We ran r2SCAN on Y₂CoGe [Amm2, No. 38] and found that its electric field gradient (EFG) Vzz at cobalt nuclei is 5.31 ×10²¹ V/m², its η of the EFG at Co is 0.83, its absolute value of the nuclear quadrupole coupling constant of cobalt is 54.0 MHz, its highest nuclear quadrupole resonance frequency of cobalt is 10.7 MHz, its electric field gradient (EFG) Vzz at germanium nuclei is 0.89 ×10²¹ V/m² and its η of the EFG at Ge is 0.14.

We ran r2SCAN+U on MgNiP₄O₁₂ [C2/c, No. 15] and found that its total magnetic moment per atom is 0.00 μB/atom.